DFT results

At the PBEsol level, Co₂PdPt₅ in No. 139 (remark: without LO-TO splitting) shows a highest-frequency Γ mode without LO–TO splitting of 245 cm⁻¹.
At the PBEsol level, SbAlPAs in No. 9 shows a G_VRH of 26.21 GPa, an E_Hill of 65.87 GPa, a Poisson's ratio νH in the Hill approximation of 0.257, a polycrystalline P-wave velocity of 4.068 km s⁻¹, an isotropic aggregate VS of 2.328 km s⁻¹ and a Debye temperature (elastic) of 275.4 K.
According to PET-OMat-S (machine-learned potential), KNa₃Cu₂As₂ in No. 6 has a bulk modulus B0 of 27 GPa.
According to TM, Pb3SnSe4 in Cmmm has an atomic volume of 28.3 Å3/atom.